DFT results

Within DFT-PBEsol, platinum-site zinc (ZnPt) in Ti2Pt2Pd (space group P4/mbm) (on 1 of 12 sublattice sites) is found to have a density of states within about 0.4 eV of the Fermi energy of 0.726 states/eV per atom.

A (100) slab of Cs2MoOCl5 (space group I4mm) (d_slab = 3.6 Å) was studied in DFT (LDA) (remark: doubtful: it includes the strain energy of another functional's geometry), where its surface energy equals 0.2 J/m^2.